DFT results

Compound; Space group; Method; Result
BaZrWO₆; P3̄1c; r2SCAN; "C11 208 GPa; C12 116 GPa; C13 50.2 GPa; C33 88.8 GPa; C44 30.9 GPa; C15 16.0 GPa"
Cs₂TeSe₄; C2/m; r2SCAN+rVV10; "C44 8.1 GPa; C55 12.1 GPa; C66 14.2 GPa; C15 -6.6 GPa; C25 -4.7 GPa; C35 -4.7 GPa"
MgIrZn; Imma; r2SCAN; "C11 190 GPa; C12 96.7 GPa; C13 86.7 GPa; C22 234 GPa; C23 146 GPa; C33 205 GPa"
YZrFe₂Ge₂C; Cm; r2SCAN; "C11 260 GPa; C12 81.7 GPa; C13 59.8 GPa; C22 225 GPa; C23 107 GPa; C33 197 GPa"
AgSn₂GeTe₄; P2/m; r2SCAN+rVV10; C46 15.2 GPa
PdTi₃S₆; R3̄; r2SCAN; "C11 157 GPa; C12 39.9 GPa; C13 36.1 GPa; C33 104 GPa; C44 21.8 GPa; C14 -0.2 GPa"
Hf₃Nb₂Ir₃; P6₃/mcm; r2SCAN; "C11 323 GPa; C12 158 GPa; C13 129 GPa; C33 370 GPa; C44 63.5 GPa"
La₅ScZn₆; Immm; r2SCAN; "C44 32.3 GPa; C55 12.7 GPa; C66 33.4 GPa"
EuAl2Ge2; P-3m1; r2SCAN; "C11 133 GPa; C12 39.4 GPa; C13 31.9 GPa; C33 102 GPa; C44 44.4 GPa; C14 11.4 GPa"
BaNiGa₃; Cmcm; r2SCAN; "C11 86.3 GPa; C12 51.2 GPa; C13 31.5 GPa; C22 101 GPa; C23 52.0 GPa; C33 86.5 GPa"
Sr₂Ru₂O₇; Fd3̄m; r2SCAN; "C11 254 GPa; C12 117 GPa; C44 102 GPa"
CoGaGe; P4/nmm; r2SCAN; "C11 221 GPa; C12 66.4 GPa; C13 81.2 GPa; C33 311 GPa; C44 85.3 GPa; C66 65.1 GPa"
Ca₃AuIn₂; P4/mmm; r2SCAN; "C11 64.0 GPa; C12 29.3 GPa; C13 37.5 GPa; C33 51.1 GPa; C44 35.1 GPa; C66 32.2 GPa"
Ca2Ta2O7; C2/m; r2SCAN; "C11 211 GPa; C12 80.0 GPa; C13 88.5 GPa; C22 104 GPa; C23 73.6 GPa; C33 127 GPa"
AgVP₂Se₆; P1; r2SCAN+rVV10; "C44 8.5 GPa; C55 8.0 GPa; C66 25.6 GPa; C14 -0.4 GPa; C15 -0.5 GPa; C16 -1.7 GPa"
Al₅P₃S₃; Pmm2; r2SCAN; "C44 35.1 GPa; C55 49.0 GPa; C66 16.6 GPa"